Computed values

intermetallic SrCd6Zn3Ag (P-6m2)
functional: r2SCAN
bulk elastic modulus: 58 GPa

intermetallic Sc3RhNi2Sn3, (10-10) film, ≈13-Å-thick layer, indices in the ordered crystal's lattice basis
functional: r2SCAN
density of states within about 0.2 eV of the Fermi energy: 0.583 states/eV per atom

TiNbWAl (F-43m), (110) surface, 6.7 Å film
functional: PET-OMat-S (machine-learned potential)
γ_surf: 2.1 J/m2

Pb2CdS2Se (P1)
functional: MACE-MPA-0 (machine-learned potential)
E_form: -0.5 eV per atom

ordered Mg0.5Zn0.5O (100) (P-4m2), 4.9 Å slab
functional: HSE06
IP: 6.4 eV

ordered CaS0.8Se0.2 (C2/m)
functional: HSE06
theoretical minimum direct energy gap: 3.747 eV

strontium nickel fluoride (SrNi2F6) (P-31m), (11-20) face, 10.4 Å slab
functional: r2SCAN+rVV10
remark: doubtful: it includes the strain energy of another functional's geometry
γ_surf: 0.8 J/m2

scandium aluminum germanide (ScAlGe) (Cmcm), (100) face, 7.9 Å slab
functional: mBEEF
remark: doubtful: it includes the strain energy of another functional's geometry
γ_surf: 1.3 J/m2

gallium aluminum arsenide (GaAl2As3) (Pmn2_1)
functional: HSE06
atomic volume: 23 Å^3/atom

RuPd3Si3Ge (Pm)
functional: LDA
remark: doubtful: it includes the strain energy of another functional's geometry
alloy formation enthalpy from the Pm parent compounds RuPd3Ge4 and RuPd3Si4: 12.10 meV atom⁻¹

Sc3C2Sb (P6_3/mmc)
functional: r2SCAN+rVV10
remark: doubtful: the average over energy may be far from the value at the Fermi level itself, and can even change the other way
density of states within about 0.4 eV of the Fermi energy: 0.520 states/eV per atom

monoclinic sodium nickel oxide (100), 7.5 Å slab
functional: PBEsol
γ_surf: 1.0 J/m2

TiTaW2 (Imm2)
functional: vdW-DF2
E_form: -0.1 eV per atom

NbGeAs (100) (P4/nmm), 8.9 Å slab
functional: LDA
E_vac − E_F: 4.8 eV

intermetallic TiTaNbRh (110) (P4mm), 9.0 Å slab
functional: mBEEF
density of states within about 0.2 eV of the Fermi energy: 1.055 states/eV per atom

intermetallic MgLaAu2Zn2 (C2/m)
functional: SevenNet-l3i5 (machine-learned potential)
bulk elastic modulus: 75 GPa